First-principles data

N12 predicts that hexagonal Ga3 Rh1 Sn2 Y3(101̄0) (P6̄2m) (thickness t = 6.2 Å) (remark: doubtful: it includes the strain energy of another functional's geometry) has a surface energy of 1.10 J/m².